First-principles data

amorphous In-Ga-Zn oxide (In:Ga:Zn = 1:1:4), O atom (bonded to 1 In and 2 Zn; 3.03 Å from the defect) at interstitial H (charge -1; as a hydroxyl; nearest metals Zn at 2.5 Å, Zn at 2.5 Å, In at 2.7 Å, Zn at 2.7 Å and Zn at 2.8 Å) by DFT (r2SCAN) (remark: such values missed their lab check; a learned potential made the glass; metals trap two of the electrons, and in HSE06 such forms are almost never as stable as charge +1; includes a lasting rearrangement of the glass) => ¹⁷O QCC (C_Q) 4.36 MHz, EFG asymmetry parameter η 0.30
amorphous In-Ga-Zn-O (In:Ga:Zn = 2:1:3), O atom (bonded to 2 In, 1 Ga and 1 Zn at 1.87 to 2.25 Å), pristine structure from quench run 5 by r2SCAN with semicore states (remark: such values missed their lab check; a learned potential made the glass) => ¹⁷O QCC (C_Q) 3.15 MHz
a-InZnO (In:Zn = 2:1), O atom (bonded to 2 In and 1 Zn at 1.94 to 2.31 Å), pristine structure from quench run 3 by LAK on r2SCAN geometries (remark: such values missed their lab check; a learned potential made the glass) => ¹⁷O QCC (C_Q) 4.49 MHz
amorphous In-Ga-Zn oxide (In:Ga:Zn = 3:2:1), O atom (bonded to 2 In, 1 Ga and 1 Zn; 3.38 Å from the defect) at an O vacancy holding one H (charge +1; as H on metal; the missing O was bonded to 2 In, 1 Ga and 1 Zn; nearest metals Ga at 1.8 Å, Zn at 2.1 Å, In at 2.2 Å, In at 2.5 Å and In at 3.4 Å) by HSE06 on r2SCAN geometries (remark: such values missed their lab check; a learned potential made the glass) => ¹⁷O QCC (C_Q) 1.71 MHz
low-density amorphous InGaZnO4 (5.24 g/cm³), O atom (bonded to 1 In and 2 Ga; 3.84 Å from the defect) at interstitial H (charge -1; as a hydroxyl; nearest metals Zn at 2.5 Å, Zn at 2.6 Å, In at 2.8 Å, Ga at 2.9 Å and Zn at 3.1 Å) by LAK on r2SCAN geometries (remark: such values missed their lab check; a learned potential made the glass; the structure isn't a minimum in HSE06; metals trap two of the electrons, and in HSE06 such forms are almost never as stable as charge +1; the sign means little, as η is near 1) => ¹⁷O QCC (C_Q) 4.24 MHz
amorphous In-Ga oxide (In:Ga = 1:1), O atom (bonded to 1 In and 2 Ga at 1.84 to 2.15 Å), defect-free, quenched sample 7 by r2SCAN with semicore states (remark: such values missed their lab check; a learned potential made the glass) => ¹⁷O QCC (C_Q) 5.25 MHz
a-InGaO (In:Ga = 1:2), O atom (bonded to 1 In and 2 Ga at 1.86 to 2.26 Å), pristine structure from quench run 3 by r2SCAN with semicore states (remark: such values missed their lab check; a learned potential made the glass) => ¹⁷O QCC (C_Q) 5.47 MHz
a-InZnO (In:Zn = 1:3), O atom (bonded to 2 In and 2 Zn; 2.83 Å from the defect) at an O vacancy (charge 0; the missing O was bonded to 2 In and 1 Zn; nearest metals Zn at 1.2 Å, In at 1.9 Å, In at 2.1 Å, Zn at 3.2 Å and Zn at 3.4 Å) by HSE06 on r2SCAN geometries (remark: such values missed their lab check; a learned potential made the glass) => ¹⁷O QCC (C_Q) 4.32 MHz
a-GaZnO (Ga:Zn = 1:2), O atom (bonded to 2 Ga and 1 Zn; 2.75 Å from the defect) at an O vacancy holding one H (charge -1; as H on metal; the missing O was bonded to 1 Ga and 3 Zn; nearest metals Zn at 1.8 Å, Zn at 1.9 Å, Zn at 1.9 Å, Ga at 2.3 Å and Zn at 3.2 Å) by DFT (r2SCAN) (remark: such values missed their lab check; a learned potential made the glass; metals trap two of the electrons, and in HSE06 such forms are almost never as stable as charge +1) => ¹⁷O QCC (C_Q) 5.39 MHz, EFG asymmetry parameter η 0.84
a-GaZnO (Ga:Zn = 1:5), O atom (bonded to 3 Zn; 3.07 Å from the defect) at an O vacancy with one H 2.5 Å away (charge -1; as H on metal; the missing O was bonded to 1 Ga and 3 Zn; the metals nearest to the vacant site are Ga at 1.6 Å, Zn at 1.6 Å, Zn at 1.7 Å, Zn at 2.5 Å and Ga at 3.2 Å) by DFT (r2SCAN) (remark: such values missed their lab check; a learned potential made the glass; metals trap two of the electrons, and in HSE06 such forms are almost never as stable as charge +1) => ¹⁷O QCC (C_Q) 4.27 MHz, EFG asymmetry parameter η 0.21
a-GaZnO (Ga:Zn = 2:1), O atom (bonded to 3 Ga; 3.51 Å from the defect) at interstitial H (charge +1; as a hydroxyl; nearest metals Ga at 2.4 Å, Zn at 2.5 Å, Zn at 2.6 Å, Ga at 2.8 Å and Ga at 3.1 Å) by LAK on r2SCAN geometries (remark: such values missed their lab check; a learned potential made the glass) => ¹⁷O QCC (C_Q) 5.06 MHz
a-InGaO (In:Ga = 1:5), O atom (bonded to 1 In and 2 Ga; 3.85 Å from the defect) at an O vacancy holding one H (charge -1; as H on metal; the missing O was bonded to 1 In and 2 Ga; nearest metals Ga at 1.6 Å, In at 1.7 Å, Ga at 2.2 Å, Ga at 3.3 Å and In at 3.4 Å) by HSE06 on r2SCAN geometries (remark: such values missed their lab check; a learned potential made the glass; metals trap two of the electrons, and in HSE06 such forms are almost never as stable as charge +1; includes a lasting rearrangement of the glass) => ¹⁷O QCC (C_Q) 5.60 MHz
amorphous In-Ga-Zn oxide (In:Ga:Zn = 1:2:1), O atom (bonded to 2 In and 2 Ga at 2.00 to 2.30 Å), defect-free, quenched sample 8 by LAK on r2SCAN geometries (remark: such values missed their lab check; a learned potential made the glass) => ¹⁷O QCC (C_Q) 2.54 MHz
a-InGaO (In:Ga = 3:1), O atom (bonded to 4 In at 2.08 to 2.31 Å), pristine structure from quench run 5 by r2SCAN with semicore states (remark: such values missed their lab check; a learned potential made the glass) => ¹⁷O QCC (C_Q) -1.51 MHz
amorphous In-Ga-Zn-O (In:Ga:Zn = 3:1:1), O atom (bonded to 3 In; 2.11 Å from the defect) at interstitial H (charge +1; as a hydroxyl; nearest metals Zn at 2.4 Å, In at 2.6 Å, In at 2.7 Å, In at 2.8 Å and In at 3.4 Å) by HSE06 on r2SCAN geometries (remark: such values missed their lab check; a learned potential made the glass) => ¹⁷O QCC (C_Q) 3.49 MHz
amorphous In-Ga-Zn-O (In:Ga:Zn = 2:3:1), O atom (neighbours Zn at 1.92 Å (which has 4 O), Ga at 1.95 Å (4 O), In at 2.19 Å (5 O), In at 2.46 Å (6 O); 2.85 Å from the defect) at an O vacancy (charge 0; the missing O was bonded to 1 In and 2 Ga; nearest metals Ga at 1.6 Å, In at 1.7 Å, Ga at 2.2 Å, Zn at 2.9 Å and In at 3.1 Å) by DFT (r2SCAN) (remark: such values missed their lab check; a learned potential made the glass) => ¹⁷O QCC (C_Q) -3.03 MHz, EFG asymmetry parameter η 0.47
amorphous In-Ga-Zn-O (In:Ga:Zn = 4:1:1), O atom (of a hydroxyl; neighbours In at 2.09 Å (which has 5 O), In at 2.28 Å (6 O), In at 2.41 Å (6 O); H at 0.972 Å; 0.97 Å from the defect) at interstitial H (charge +1; as a hydroxyl; nearest metals In at 2.5 Å, In at 2.5 Å, In at 2.8 Å, In at 3.0 Å and In at 3.3 Å) by HSE06 on r2SCAN geometries (remark: such values missed their lab check; a learned potential made the glass) => ¹⁷O QCC (C_Q) -5.41 MHz, EFG asymmetry parameter η 0.51
a-InZnO (In:Zn = 5:1), O atom (bonded to 3 In; 2.57 Å from the defect) at an O vacancy holding one H (charge -1; as H on metal; the missing O was bonded to 4 In; nearest metals In at 2.0 Å, In at 2.2 Å, In at 2.3 Å, In at 2.4 Å and Zn at 3.3 Å) by HSE06 on r2SCAN geometries (remark: such values missed their lab check; a learned potential made the glass; it may ionize in a larger cell; metals trap two of the electrons, and in HSE06 such forms are almost never as stable as charge +1) => ¹⁷O QCC (C_Q) 2.19 MHz
amorphous In-Ga-Zn-O (In:Ga:Zn = 10:1:1), O atom (bonded to 3 In at 2.09 to 2.18 Å), pristine structure from quench run 6 by LAK on r2SCAN geometries (remark: such values missed their lab check; a learned potential made the glass) => ¹⁷O QCC (C_Q) 2.24 MHz
amorphous In-Ga oxide (In:Ga = 2:1), O atom (bonded to 2 In and 1 Ga; 3.00 Å from the defect) at an O vacancy (charge 0; the missing O was bonded to 2 In and 1 Ga; nearest metals Ga at 1.6 Å, In at 1.9 Å, In at 2.6 Å, Ga at 3.1 Å and In at 3.6 Å) by LAK on r2SCAN geometries (remark: such values missed their lab check; a learned potential made the glass) => ¹⁷O QCC (C_Q) 5.34 MHz
a-GaZnO (Ga:Zn = 5:1), O atom (bonded to 3 Ga; 3.99 Å from the defect) at interstitial H (charge -1; as a hydroxyl; nearest metals Ga at 2.3 Å, Ga at 2.3 Å, Zn at 3.0 Å, Ga at 3.0 Å and Ga at 3.1 Å) by DFT (r2SCAN) (remark: such values missed their lab check; a learned potential made the glass; the structure isn't a minimum in HSE06; metals trap two of the electrons) => ¹⁷O QCC (C_Q) 4.07 MHz, EFG asymmetry parameter η 0.59
amorphous In-Zn oxide (In:Zn = 1:2), O atom (bonded to 2 In and 2 Zn; 3.29 Å from the defect) at an O vacancy (charge 0; the missing O was bonded to 3 Zn; nearest metals Zn at 1.5 Å, Zn at 1.7 Å, Zn at 1.7 Å, Zn at 2.9 Å and Zn at 3.2 Å) by HSE06 on r2SCAN geometries (remark: such values missed their lab check; a learned potential made the glass) => ¹⁷O QCC (C_Q) -2.33 MHz
amorphous In-Ga-Zn oxide (In:Ga:Zn = 1:4:1), O atom (bonded to 2 Ga and 1 Zn; 2.54 Å from the defect) at an O vacancy holding one H (charge -1; as H on metal; the missing O was bonded to 2 Ga and 1 Zn; nearest metals Ga at 1.3 Å, Ga at 1.7 Å, Zn at 2.1 Å, Ga at 3.0 Å and Ga at 3.5 Å) by DFT (r2SCAN) (remark: such values missed their lab check; a learned potential made the glass; metals trap two of the electrons, and in HSE06 such forms are almost never as stable as charge +1; the sign means little, as η is near 1) => ¹⁷O QCC (C_Q) 5.32 MHz, EFG asymmetry parameter η 0.95
am-Ga2O3, O atom (bonded to 3 Ga; 3.77 Å from the defect) at an O vacancy holding one H (charge +1; as H on metal; the missing O was bonded to 3 Ga; nearest metals Ga at 1.7 Å, Ga at 1.9 Å, Ga at 2.8 Å, Ga at 2.9 Å and Ga at 3.2 Å) by DFT (r2SCAN) (remark: such values missed their lab check; a learned potential made the glass) => ¹⁷O QCC (C_Q) 4.91 MHz, EFG asymmetry parameter η 0.43